At the r²SCAN level, trigonal GeSi7C8 (P3m1) (-0.75% uniaxial strain along [0001]) shows an electron band mass of 0.34 m_0.
According to GGA-PBE, w-BN (P6_3mc) (-3% uniaxial strain along [0001]) has an electron band mass of 0.40 m_0.
According to DFT-LDA, monoclinic SnSi3O8 (C2) has an electron band mass of 0.62 m_0.
At the GGA-PBEsol level, cubic TlPbI3 (Pm-3m) shows an electron band mass of 0.16 m_0.